First-principles data

decomposition of surface-bound HCOOH to surface-bound COOH and H on Mo(110) with 2.7 coadsorbed CH₂CHCH₂ per nm², 1.12 nm² cell / harmonic transition-state theory on r2SCAN+rVV10//rev-vdW-DF2 (remark: the same calculation in rev-vdW-DF2 missed its lab check on clean surfaces' barriers; any barrier to entering the layer is left out) / log₁₀ of the reaction probability per gas-surface collision at 300 °C, without blocking by the layer 0.0
the reaction NH3* → NH2* + H* on Ru(0001) precovered with 1.9 (Cp) per nm², 1.59 nm² cell / harmonic transition-state theory on rev-vdW-DF2 (remark: this method missed its lab check on clean surfaces' barriers; any barrier to entering the layer is left out) / log₁₀ of the reaction probability per gas-surface collision at 300 °C, without blocking by the layer -3.7
O₂* → 2 O* on Cp-precovered Rh(111) (1.3 Cp/nm²), 1.57 nm² cell / harmonic transition-state theory on r2SCAN+rVV10//rev-vdW-DF2 (remark: the same calculation in rev-vdW-DF2 missed its lab check on clean surfaces' barriers; any barrier to entering the layer is left out; the slab's lower magnetic state isn't used) / log₁₀ of the reaction probability per gas-surface collision at 300 °C, without blocking by the layer 0.0